Ge replacing S (Ge_S) in zinc-blende CdS (space group #216) was studied in HSE06, where its closest germanium–cadmium distance, charge state -1 equals 2.51 Å and its germanium displacement from the lattice site in the -1 charge state equals 0.12 Å.